Computed values

tetragonal GeO$_2$, Ga replacing Ge, μ$_{tot}$(q = 0) = 1 μB, μ$_{tot}$(q = -1) = 0 μB
functional: HISS
remark: from an extrapolated curve; such barriers missed their lab check, and real ones can be far lower
Marcus capture barrier (electron capture at charge 0): 1.19 eV
classical capture barrier from the configuration-coordinate curves (hole capture at charge -1): 0.07 eV
Marcus capture barrier (hole capture at charge -1): 0.07 eV

GaInO$_4$Zn (space group P2/m), pair made of the F interstitial and the F interstitial, ordered cation arrangement, net magnetization 0 μB (q = 0), 1 μB (q = -1), local-minimum rather than ground-state structure for q = 0
functional: HSE06
remark: a lower electronic state was found; it has rearranged away from the named sites; one charge is never the lowest (negative U); one vibration describes it poorly; from an extrapolated curve; such values missed their lab check
Huang Rhys factor (charge -1, from the geometry of charge 0): 120

Al2O3 on GaN(0001), O atom (bonded to 3 Al at 1.72 to 1.91 Å; 4.0 Å from the defect's centre; 3.4 Å into the amorphous Al2O3 from the interface at the N face (000-1) of GaN) at interstitial H (charge -1; 5.2 Å into the amorphous Al2O3 from the interface at the Ga face (0001) of GaN) in a stack
functional: r²SCAN ΔSCF on HSE06 geometries
remark: atoms' shifts narrowly missed their lab check; one small model of the interface; the glass has partly ordered; atoms move off their sites
core-level O 1s binding-energy shift (relative to the same atom without the defect): -1.30 eV

isolated Au adatom on single-layer WS$_2$
functional: PBEsol
remark: the same calculation in r2SCAN+rVV10 missed its lab check on metal adatoms
adsorption energy from the free atom (negative if bound): -0.914 eV